According to PBEsol, Si/Pd(100) (single adatom) has a nearest-neighbor Pd distance at the saddle point of the minimum-barrier hop of 2.19 Å, a saddle-point height over the outermost atom of the clean surface, lowest-energy hopping path of 1.64 Å, a Bader charge at the transition state for the most favourable hop of 0.99 e and a size of the adatom's Hirshfeld spin moment at the activated state of the easiest hop of 0.00 μB.